DFT results

crystal & symmetry & functional & energy of formation [eV per atom] \\
\hline
SiGeO4 & Cmmm, #65 & r2SCAN & -2.37 \\
Sr3Sc2TiO9 & P-3m1, #164 & PBEsol & -3.01 \\